DFT results

OsMn2Si in Pmmm, #47 was studied in LDA, where its mean density of states in a window of roughly ±0.2 eV centred on EF equals 0.761 states/eV per atom, its average band velocity magnitude at EF equals 2.231 10⁵ m/s, its spin polarization near the Fermi level equals 64.37 % and its largest single-site spin moment (m_max) equals 2.399 μB.

Within PBEsol, NiCo2W in P4/mmm, #123 is found to have a mean density of states in a window of roughly ±0.2 eV centred on EF of 0.524 states/eV per atom, an average band velocity magnitude at EF of 2.366 10⁵ m/s, a G_VRH of 149.3 GPa, a VRH-averaged elastic modulus E of 383.7 GPa, a C11 of 443.6 GPa and a C12 of 210.5 GPa.

Within PBEsol, Cu4LiI5 in R-3m is found to have a mean density of states in a window of roughly ±0.2 eV centred on EF of 0.254 states/eV per atom.

Within PBEsol, Mo3Ag in Immm is found to have a mean density of states in a window of roughly ±0.2 eV centred on EF of 0.784 states/eV per atom, an average band velocity magnitude at EF of 4.015 10⁵ m/s, a G_VRH of 75.64 GPa, a VRH-averaged elastic modulus E of 204.6 GPa, a ħω_p (directional average) of 5.155 eV and a ρ0λ averaged over transport directions of 8.730 10⁻¹⁶ Ω m².

Sn2MgTe3 in P-3m1, #164 was studied in TM, where its mean density of states in a window of roughly ±0.2 eV centred on EF equals 0.023 states/eV per atom.

In3SeS in P2/m, #10 was studied in optB88-vdW, where its mean density of states in a window of roughly ±0.2 eV centred on EF equals 0.252 states/eV per atom.

ZrSc2N3 in P-3m1, #164 was studied in r2SCAN, where its mean density of states in a window of roughly ±0.2 eV centred on EF equals 0.167 states/eV per atom, its ħω_p (directional average) equals 4.913 eV, its ħω_p,ab equals 5.471 eV, its ρ0λ averaged over transport directions equals 16.82 10⁻¹⁶ Ω m², its ρ0λ within the basal plane equals 13.72 10⁻¹⁶ Ω m² and its ρ × λ parallel to the c axis equals 30.72 10⁻¹⁶ Ω m².

Within PBEsol, BaLaNb2O6 in P4/mmm is found to have a mean density of states in a window of roughly ±0.2 eV centred on EF of 0.359 states/eV per atom.

Within HSE06+D3(BJ), Nb4C2SeSTe2 in Cm is found to have a mean density of states in a window of roughly ±0.2 eV centred on EF of 0.101 states/eV per atom.

Within WC, Si3Ge2Sn in P3m1, #156 is found to have a mean density of states in a window of roughly ±0.2 eV centred on EF of 0.086 states/eV per atom.

Within HSE06, Pt5In in P-62m (-0.8% biaxial strain in the (0001) plane) is found to have a mean density of states in a window of roughly ±0.2 eV centred on EF of 0.716 states/eV per atom, a strain energy of 1.897 meV/atom and an average in-plane stress (tensile positive) of -2.921 GPa.

In2RbK3Sb2 in Pm, #6 (on the lattice of K3RbAg2Sb2) was studied in PBEsol, where its mean density of states in a window of roughly ±0.2 eV centred on EF equals 0.458 states/eV per atom.